Compound	Space group	Theory	Remark	Result	measured
MnFeF6	R-3	DFT-PBEsol	not the ground state	formation energy per atom -2.24 eV per atom	-
LaZnPO	R-3m	DFT-r2SCAN	-	calculated minimum direct energy gap 1.446 eV	LaZnPO (P4/nmm): band gap = 1.5 eV (approximate)